Calculated properties

crystal & space group & case & experiment & theory & remark & result \\
\hline
MgZr3N & Pmmm & under uniaxial strain of -3.6% in the [100] direction & - & HISS & - & density of states within about 0.2 eV of the Fermi level 0.371 states/eV per atom; energy relative to the unstrained cell 19.00 meV/atom; uniaxial stress, positive in tension -8.873 GPa \\
Pb2Ge3C & Cm & - & - & DFT-LDA & - & volume 23.7 Å³ per atom \\
KTaSe2 & P-6m2 & - & - & HSE06 hybrid DFT & - & calculated band gap 1.03 eV \\
Fe2O3 & R-3c & - & formation enthalpy = -824 kJ/mol (trigonal) & vdW-DF2 & - & energy of formation -1.55 eV per atom \\
MgGa2SeSTe2 & P1 & - & - & r2SCAN+rVV10 & - & energy of formation -0.78 eV per atom \\
Mo2Ru3Ni & P3m1 & sheared by +1.5% between the [11-20] and [1-100] axes & - & DFT-LDA & - & density of states within about 0.2 eV of the Fermi level 1.062 states/eV per atom \\
Ru2AlSn & P4/mmm & - & - & r2SCAN meta-GGA & - & volume 14.9 Å³ per atom \\
Sr3Au2Mg2P4 & P-3m1 & on the lattice of Sr3Ag2Mg2P4 & - & HSE06 hybrid DFT & without LO-TO splitting & top optical phonon 345 cm⁻¹ \\
AlB2P3 & P3m1 & under uniaxial strain of +0.75% in the [0001] direction & - & r2SCAN meta-GGA & - & energy relative to the unstrained cell 0.756 meV/atom; uniaxial stress, positive in tension 2.359 GPa \\
Ta3Ni2 & I4/mmm & - & - & HSE06 hybrid DFT & without LO-TO splitting & top optical phonon 229 cm⁻¹ \\
SnBiSe3 & R-3 & - & - & r2SCAN+D3(BJ) & - & energy of formation -0.38 eV per atom \\
B5N2P2As & Imm2 & - & - & DFT (PBEsol) & - & energy of formation -0.25 eV per atom \\
SrMg2P2 & P-3m1 & - & - & TASK & - & calculated smallest direct gap 3.332 eV \\
Cd2Zn2STe2Se & Pm & - & - & r2SCAN+SOC & - & energy of formation -0.65 eV per atom \\
Cd4SSeTe2 & I-42m & - & - & revPBE0 & - & volume 31.7 Å³ per atom \\
CrB-type YSi & - & under uniaxial strain of -4.5% in the [010] direction & - & optPBE-vdW & - & lowest optical phonon at the zone centre (negative if imaginary) 151.2 cm⁻¹ \\